Calculated properties

According to r2SCAN+rVV10, SF6 adsorbed on Si0.5Ge0.5(100), with OH on each dimer's Si and H on its Ge, on alternate sides of the row (coverage 0.82 per nm², intact) (remark: one random arrangement of the alloy; at best metastable, as a reacted form is lower in r2SCAN+rVV10) has a minimum H-bond length, surface O-H···F (H···acceptor distance) of 2.17 Å and a largest S-F bond length change upon adsorption of 0.018 Å. At the r2SCAN+rVV10 level, acetic acid adsorbed on α-quartz SiO2(10-10) with 7.6 vicinal silanols per nm² (coverage 0.76 per nm², intact) shows a shortest O-H···O hydrogen bond length, from the adsorbate's H to the acceptor of 1.63 Å, a largest O-H bond length change upon adsorption of 0.036 Å, a largest C-O bond length change upon adsorption of -0.013 Å and a largest change in C-C bond length on adsorption of -0.006 Å. At the r2SCAN+rVV10 level, aniline adsorbed on GaN(10-10), with one F on each top Ga and one H on each top N (coverage 1.01 per nm², intact) shows a shortest hydrogen bond donated by surface N-H groups, H···N distance of 1.94 Å and a largest C-N bond length change upon adsorption of 0.022 Å. According to r2SCAN+rVV10, EtOH adsorbed on β-Si3N4(0001) with 6.0 Si-H and 6.0 NH per nm² (coverage 0.67 per nm², intact) has a minimum H-bond length, surface N-H···O (H···acceptor distance) of 2.07 Å and a largest O-H bond length change upon adsorption of 0.013 Å.